First-principles data

Crystal & Case & Method & Remark & Result \\
\hline
hydrolysis of the In–P bond in the InP cluster model In(OH)$_{2}$(H$_{2}$O)-PH$_{2}$ by H2O in aqueous solution & 3 further explicit waters, in pure water, hydrolysis & ωB97M-V/SMD//B3LYP-D4 & this method missed its lab check; the change with temperature is unreliable; rough, as its top isn't a saddle; the metal has fewer neighbors than in many solids, so may react far more easily than its film; the metal may hold too few waters; ωB97M-V's barriers on metals are below measured ones & ΔG‡(80 °C, largest rise from reactants or any earlier minimum) 106.7 kJ mol⁻¹; log10 of the pseudo-first-order Eyring rate constant per bond in s⁻¹ at 80 °C in pure water -2.9; ΔG‡(160 °C, largest rise from reactants or any earlier minimum) 118.9 kJ mol⁻¹; log10 of the pseudo-first-order Eyring rate constant per bond in s⁻¹ at 160 °C in pure water -1.4 \\
the aqueous cleavage of the Sn-O bond of Sn(OH)3-OSn(OH)3 (a cluster model of SnO2) by water & 4 further explicit waters, in pure water, hydrolysis & ωB97M-V/SMD//B3LYP-D4 & this method missed its lab check; the change with temperature is unreliable; the metal has fewer neighbors than in many solids, so may react far more easily than its film; the metal may hold too few waters; ωB97M-V's barriers on metals are below measured ones; forms with a further bridge, which can be much lower, were left out & ΔG‡(80 °C, largest rise from reactants or any earlier minimum) 44.6 kJ mol⁻¹; log10 of the pseudo-first-order Eyring rate constant per bond in s⁻¹ at 80 °C in pure water 6.3; ΔG‡(160 °C, largest rise from reactants or any earlier minimum) 45.8 kJ mol⁻¹; log10 of the pseudo-first-order Eyring rate constant per bond in s⁻¹ at 160 °C in pure water 7.4 \\
the aqueous cleavage of the Si-O bond of SiH(SiH3)2-OH (a cluster model of silicon) by F⁻ & 3 further explicit waters, etchant at 1 mol/L, associative path & ωB97M-V/SMD//B3LYP-D4 & this method missed its lab check; the change with temperature is unreliable & ΔG‡(80 °C, largest rise from reactants or any earlier minimum) 94.7 kJ mol⁻¹; lg(k/s⁻¹) per bond from Eyring theory at 80 °C and c(etchant) = 1 mol/L -1.1 \\
Si–O bond cleavage in Si(NH$_{2}$)$_{2}$(OH)-OSiH$_{3}$ (silicon oxynitride cluster model) by H2O in aqueous solution & 3 further explicit waters, in pure water, associative path & ωB97M-V/SMD//B3LYP-D4 & this method missed its lab check; the change with temperature is unreliable; probably overstates the barrier, as another protonated group would leave first & ΔG‡(80 °C, largest rise from reactants or any earlier minimum, incl. off-path) 72.7 kJ mol⁻¹; log10 of the pseudo-first-order Eyring rate constant per bond in s⁻¹ at 80 °C in pure water 2.1; ΔG‡(160 °C, largest rise from reactants or any earlier minimum, incl. off-path) 87.2 kJ mol⁻¹; log10 of the pseudo-first-order Eyring rate constant per bond in s⁻¹ at 160 °C in pure water 2.4 \\
OH⁻ attack on a GaCl$_{2}$(H$_{2}$O)-SbH$_{2}$ cluster representing GaSb with Ga–Sb bond rupture in aqueous medium & 3 further explicit waters, etchant at 1 mol/L, hydrolysis & ωB97M-V/SMD//B3LYP-D4 & this method missed its lab check; the change with temperature is unreliable; the metal has fewer neighbors than in many solids, so may react far more easily than its film; the metal may hold too few waters; ωB97M-V's barriers on metals are below measured ones & ΔG‡(80 °C, largest rise from reactants or any earlier minimum) 172.0 kJ mol⁻¹; lg(k/s⁻¹) per bond from Eyring theory at 80 °C and c(etchant) = 1 mol/L -12.6 \\
aqueous oxidation of the Ge-Ge bond of GeH(SiH3)2-GeH3 (a cluster model of SiGe) by peracetic acid & 3 further explicit waters, etchant at 1 mol/L, one-step oxidation & ωB97M-V/SMD//B3LYP-D4 & this method missed its lab check; the change with temperature is unreliable; B3LYP-D4 and ωB97M-V disagree, so the saddle may be misplaced; probably too high, as this functional overestimates saddles with a long O-O bond; ωB97M-V's barriers for Ge and SiGe are far above those from measured etch rates & ΔG‡(80 °C, largest rise from reactants or any earlier minimum) 165.1 kJ mol⁻¹; lg(k/s⁻¹) per bond from Eyring theory at 80 °C and c(etchant) = 1 mol/L -11.6 \\
wet-chemical scission of the gallium silicate model compound Si(OH)$_{3}$–OGa(OH)$_{2}$(H$_{2}$O) at its Si–O linkage by F⁻ in aqueous medium & 3 further explicit waters, etchant at 1 mol/L, associative path & ωB97M-V/SMD//B3LYP-D4 & this method missed its lab check; the change with temperature is unreliable; a lower path may exist; the metal has fewer neighbors than in many solids, so may react far more easily than its film; the metal may hold too few waters; forms with a further bridge, which can be much lower, were left out & ΔG‡(80 °C, largest rise from reactants or any earlier minimum) 68.3 kJ mol⁻¹; lg(k/s⁻¹) per bond from Eyring theory at 80 °C and c(etchant) = 1 mol/L 2.8 \\
Al–O bond cleavage in AlF$_{2}$(H$_{2}$O)-OAl(OH)$_{2}$(H$_{2}$O) (a cluster model of Al$_{2}$O$_{3}$) by H$_{3}$PO$_{4}$ in aqueous solution & 3 further explicit waters, etchant at 1 mol/L, a path on which the metal first binds the new group & ωB97M-V/SMD//B3LYP-D4 & this method missed its lab check; the change with temperature is unreliable; the metal has fewer neighbors than in many solids, so may react far more easily than its film; the metal may hold too few waters; ωB97M-V's barriers on metals are below measured ones; forms with a further bridge, which can be much lower, were left out & ΔG‡(80 °C, largest rise from reactants or any earlier minimum) 35.8 kJ mol⁻¹; lg(k/s⁻¹) per bond from Eyring theory at 80 °C and c(etchant) = 1 mol/L 7.6; ΔG‡(160 °C, largest rise from reactants or any earlier minimum) 36.5 kJ mol⁻¹; lg(k/s⁻¹) per bond from Eyring theory at 160 °C and c(etchant) = 1 mol/L 8.6 \\
aqueous cleavage of the Si-Ge bond of Si(OSiH3)2(GeH3)-GeH3 (a cluster model of SiGe under its native oxide) by F⁻ & 3 further explicit waters, etchant at 1 mol/L, associative path & ωB97M-V/SMD//B3LYP-D4 & this method missed its lab check; the change with temperature is unreliable; rough, as its top isn't a saddle; ωB97M-V's barriers for Ge and SiGe are far above those from measured etch rates & ΔG‡(80 °C, largest rise from reactants or any earlier minimum) 53.8 kJ mol⁻¹; lg(k/s⁻¹) per bond from Eyring theory at 80 °C and c(etchant) = 1 mol/L 4.9 \\
H$_{2}$PO$_{4}$⁻-mediated Si–N bond breaking in the SiF$_{3}$-N(SiH$_{3}$)$_{2}$ cluster model of silicon nitride in water & 3 further explicit waters, etchant at 1 mol/L, associative path & ωB97M-V/SMD//B3LYP-D4 & this method missed its lab check; the change with temperature is unreliable; another path, with a much lower barrier, may be taken instead; ωB97M-V's Si-N barriers are far below those from measured etch rates & ΔG‡(80 °C, largest rise from reactants or any earlier minimum) 45.5 kJ mol⁻¹; lg(k/s⁻¹) per bond from Eyring theory at 80 °C and c(etchant) = 1 mol/L 6.1; ΔG‡(160 °C, largest rise from reactants or any earlier minimum) 62.3 kJ mol⁻¹; lg(k/s⁻¹) per bond from Eyring theory at 160 °C and c(etchant) = 1 mol/L 5.4 \\
GeH(GeH$_{3}$)(OH)-GeH$_{3}$ + H$_{2}$O$_{2}$ reaction in water (Ge–Ge bond oxidation, Ge cluster model) & 3 further explicit waters, etchant at 1 mol/L, multistep oxidation & ωB97M-V/SMD//B3LYP-D4 & this method missed its lab check; the change with temperature is unreliable; ωB97M-V's barriers for Ge and SiGe are far above those from measured etch rates & ΔG‡(80 °C, largest rise from reactants or any earlier minimum) 160.5 kJ mol⁻¹; lg(k/s⁻¹) per bond from Eyring theory at 80 °C and c(etchant) = 1 mol/L -10.9 \\
Si–Si bond breaking by F⁻ attack on Si(SiH$_{3}$)F$_{2}$-SiH$_{3}$ in water (cluster model for Si) & 3 further explicit waters, etchant at 1 mol/L, associative path & ωB97M-V/SMD//B3LYP-D4 & this method missed its lab check; the change with temperature is unreliable & ΔG‡(80 °C, largest rise from reactants or any earlier minimum) 57.5 kJ mol⁻¹; lg(k/s⁻¹) per bond from Eyring theory at 80 °C and c(etchant) = 1 mol/L 4.4 \\
aqueous cleavage of the Si-N bond of SiH2(NH2)-NHSiH3 (a cluster model of hydrogen-rich nitride or polysilazane) by F⁻ & 3 further explicit waters, etchant at 1 mol/L, associative path & ωB97M-V/SMD//B3LYP-D4 & this method missed its lab check; the change with temperature is unreliable; ωB97M-V's Si-N barriers are far below those from measured etch rates & ΔG‡(80 °C, largest rise from reactants or any earlier minimum) 80.4 kJ mol⁻¹; lg(k/s⁻¹) per bond from Eyring theory at 80 °C and c(etchant) = 1 mol/L 1.0 \\
HF$_{2}$⁻ attack on a Si(NH$_{2}$)$_{3}$-NHBH$_{2}$ cluster representing SiBN with Si–N bond rupture in aqueous medium & 3 further explicit waters, etchant at 1 mol/L, associative path & ωB97M-V/SMD//B3LYP-D4 & this method missed its lab check; the change with temperature is unreliable; probably overstates the barrier, as another protonated group would leave first; a lower path may exist; ωB97M-V's Si-N barriers are far below those from measured etch rates & ΔG‡(80 °C, largest rise from reactants or any earlier minimum) 88.4 kJ mol⁻¹; lg(k/s⁻¹) per bond from Eyring theory at 80 °C and c(etchant) = 1 mol/L -0.2 \\
the aqueous cleavage of the Si-C bond of Si(OSiH3)3-CH3 (a cluster model of a low-k organosilicate) by OH⁻ with N(CH3)4⁺ & 3 further explicit waters, etchant at 1 mol/L, its parts already together, associative path & ωB97M-V/SMD//B3LYP-D4 & this method missed its lab check; the change with temperature is unreliable & ΔG‡(80 °C, largest rise from reactants or any earlier minimum) 138.0 kJ mol⁻¹; log10 of the pseudo-first-order Eyring rate constant per bond in s⁻¹ at 80 °C and 1 mol/L preassociated etchant -7.5 \\
Si–N bond-breaking step in wet etching of silicon nitride by aqueous HF$_{2}$⁻ (SiF-NH at one corner of a Si$_{4}$(NH)$_{6}$ cage cluster, H at the others) & 3 further explicit waters, etchant at 1 mol/L, associative path & ωB97M-V/SMD//B3LYP-D4 & this method missed its lab check; the change with temperature is unreliable; ωB97M-V's Si-N barriers are far below those from measured etch rates & ΔG‡(80 °C, largest rise from reactants or any earlier minimum) 45.8 kJ mol⁻¹; lg(k/s⁻¹) per bond from Eyring theory at 80 °C and c(etchant) = 1 mol/L 6.1 \\
the aqueous cleavage of the Si-C bond of Si(OH)3-CH2SiH3 (a cluster model of SiC or SiCO) by two HF & 3 further explicit waters, etchant at 1 mol/L, its parts already together, associative path & ωB97M-V/SMD//B3LYP-D4 & this method missed its lab check; the change with temperature is unreliable & ΔG‡(80 °C, largest rise from reactants or any earlier minimum) 176.6 kJ mol⁻¹; log10 of the pseudo-first-order Eyring rate constant per bond in s⁻¹ at 80 °C and 1 mol/L preassociated etchant -13.3 \\
aqueous-phase H$_{2}$O$_{2}$ oxidation of the Ge-H bond in GeH$_{3}$-H & 3 further explicit waters, etchant at 1 mol/L, one-step oxidation & ωB97M-V/SMD//B3LYP-D4 & this method missed its lab check; the change with temperature is unreliable; B3LYP-D4 and ωB97M-V disagree, so the saddle may be misplaced; probably too high, as this functional overestimates saddles with a long O-O bond; ωB97M-V's barriers for Ge and SiGe are far above those from measured etch rates & ΔG‡(80 °C, largest rise from reactants or any earlier minimum) 177.2 kJ mol⁻¹; lg(k/s⁻¹) per bond from Eyring theory at 80 °C and c(etchant) = 1 mol/L -13.3 \\
H$_{3}$PO$_{4}$-assisted hydrolysis of the Si–O bond in the silicon oxynitride cluster model Si(NH$_{2}$)$_{3}$-OSiH$_{3}$ in aqueous solution & 3 further explicit waters, etchant at 1 mol/L, associative path & ωB97M-V/SMD//B3LYP-D4 & this method missed its lab check; the change with temperature is unreliable; probably overstates the barrier, as another protonated group would leave first & ΔG‡(80 °C, largest rise from reactants or any earlier minimum, incl. off-path) 100.7 kJ mol⁻¹; lg(k/s⁻¹) per bond from Eyring theory at 80 °C and c(etchant) = 1 mol/L -2.0; ΔG‡(160 °C, largest rise from reactants or any earlier minimum, incl. off-path) 101.8 kJ mol⁻¹; lg(k/s⁻¹) per bond from Eyring theory at 160 °C and c(etchant) = 1 mol/L 0.7 \\
the aqueous cleavage of the Si-Si bond of SiH2(SiH3)-SiH3 (a cluster model of silicon) by NH3 & 3 further explicit waters, etchant at 1 mol/L, direct path with no adduct & ωB97M-V/SMD//B3LYP-D4 & this method missed its lab check; the change with temperature is unreliable & ΔG‡(80 °C, largest rise from reactants or any earlier minimum) 160.5 kJ mol⁻¹; lg(k/s⁻¹) per bond from Eyring theory at 80 °C and c(etchant) = 1 mol/L -10.9 \\
aqueous cleavage of the B-O bond of B(OH)2-OPO(OH)2 (a cluster model of borophosphosilicate glass) by HF2⁻ & 3 further explicit waters, etchant at 1 mol/L, associative path & ωB97M-V/SMD//B3LYP-D4 & this method missed its lab check; the change with temperature is unreliable & ΔG‡(80 °C, largest rise from reactants or any earlier minimum) 34.5 kJ mol⁻¹; lg(k/s⁻¹) per bond from Eyring theory at 80 °C and c(etchant) = 1 mol/L 7.8 \\
GeH(GeH$_{3}$)$_{2}$-H oxidation at the Ge-H bond (Ge cluster model, oxidant: H$_{2}$O$_{2}$, solvent: water) & 6 further explicit waters, etchant at 1 mol/L, one-step oxidation & ωB97M-V/SMD//B3LYP-D4 & this method missed its lab check; the change with temperature is unreliable; B3LYP-D4 and ωB97M-V disagree, so the saddle may be misplaced; probably too high, as this functional overestimates saddles with a long O-O bond; ωB97M-V's barriers for Ge and SiGe are far above those from measured etch rates & ΔG‡(80 °C, largest rise from reactants or any earlier minimum) 168.5 kJ mol⁻¹; lg(k/s⁻¹) per bond from Eyring theory at 80 °C and c(etchant) = 1 mol/L -12.1 \\
Si–C bond cleavage in the low-k organosilicate cluster model SiF$_{3}$–CH$_{3}$ by OH⁻ with N(CH$_{3}$)$_{4}$⁺ in aqueous solution & 3 further explicit waters, etchant at 1 mol/L, its parts already together, associative path & ωB97M-V/SMD//B3LYP-D4 & this method missed its lab check; the change with temperature is unreliable & ΔG‡(80 °C, largest rise from reactants or any earlier minimum) 147.7 kJ mol⁻¹; log10 of the pseudo-first-order Eyring rate constant per bond in s⁻¹ at 80 °C and 1 mol/L preassociated etchant -9.0 \\
aqueous GaF$_{2}$(H$_{2}$O)-OGa(OH)$_{2}$(H$_{2}$O) + F⁻ reaction (Ga–O cleavage, Ga$_{2}$O$_{3}$ cluster model) & 3 further explicit waters, etchant at 1 mol/L, a path on which the metal first binds the new group & ωB97M-V/SMD//B3LYP-D4 & this method missed its lab check; the change with temperature is unreliable; the metal has fewer neighbors than in many solids, so may react far more easily than its film; the metal may hold too few waters; ωB97M-V's barriers on metals are below measured ones; forms with a further bridge, which can be much lower, were left out & ΔG‡(80 °C, largest rise from reactants or any earlier minimum) 31.7 kJ mol⁻¹; lg(k/s⁻¹) per bond from Eyring theory at 80 °C and c(etchant) = 1 mol/L 8.2 \\